Calculated properties

[DFT-PBEsol] intermetallic BaIrPb (P4/nmm, No. 129), P = 4 GPa: reflectance at 589 nm = 48.97 %, refractive index at a wavelength of 589 nm = 2.822, 589 nm extinction coefficient = 2.741, refractive index at a wavelength of 193 nm = 1.547, 193 nm extinction coefficient = 2.126
[DFT (r2SCAN)] ZrWN2 (zirconium tungsten nitride) (P-6, No. 174), under biaxial strain of -1% in the (0001) plane: strain component in the direction normal to (0001) = 0.537 %
[HISS] C4H6 (C2/m, No. 12), under biaxial strain of -1.5% in the (001) plane: electron effective mass m* = 0.64 m_0
[hybrid DFT (HSE06)] intermetallic CaMg (Pm-3m, No. 221): V/N = 31.8 Å³ per atom
[PET-OMAD-S (machine-learned potential)] PbCd2S3 (lead cadmium sulfide) (P3m1, No. 156): V/N = 27.6 Å³ per atom
[hybrid DFT (HSE06)] Zn3Ga3Si2TaO14 (P321): crystal density = 5.603 g/cm^3, mean nearest-neighbour distance = 1.781 Å, a-axis length = 7.864 Å, c-axis lattice parameter = 4.794 Å, average distance from the Ga site to its 4 nearest neighbors = 1.861 Å
[DFT-PBEsol] InAlTe2 (Cm), -1.5% uniaxial strain along [100]: energy relative to the unstrained structure = 1.104 meV/atom, uniaxial normal stress (compression negative) = -0.746 GPa
[DFT (r2SCAN)] La2Ag2ZnCd (P-3m1): ΔHf = -0.34 eV per atom
[PET-OMat-S (machine-learned potential)] intermetallic RuCo2Ni (Cm, No. 8): bulk modulus K = 171 GPa
[DFT (LDA)] WS2 (tungsten sulfide) (Pa-3, No. 205) (remark: doubtful: it includes the strain energy of another functional's geometry): energy relative to the 2H phase = 651.7 meV/atom
[DFT (r2SCAN)] CO2 (P42/mnm, No. 136): electron effective mass m* = 0.70 m_0
[DFT (r2SCAN)] NpF3 (neptunium fluoride) (P63/m, No. 176): ΔHf = -4.11 eV per atom